First-principles data

| Crystal | Case | Theory | Remark | Vertical luminescence energy for conduction-band electron capture, initial defect charge 0 [eV] | Vertical optical transition energy for electron ionization at q = -1 [eV] | Eem for hole capture at q = -1 (vertical, if radiative) [eV] | Vertical valence-band-to-defect transition energy, initial charge 0 [eV] |
|---|---|---|---|---|---|---|---|
| corundum (aluminium oxide) | Ga–H complex (Ga_Al–H_i), spin-polarized, total moment 1 μB at charge state 0 and 0 μB at charge state -1 | HISS | one charge is never the lowest (negative U); such values missed their lab check | 1.74 | 6.60 | 2.85 | 7.71 |